## Fe8Co4Si3Ge in P-43m
hybrid DFT (HSE06) results
remark: doubtful: it includes the strain energy of another functional's geometry
energy of mixing from Fe2CoGe and Fe2CoSi in the F-43m structure: -10.53 meV/atom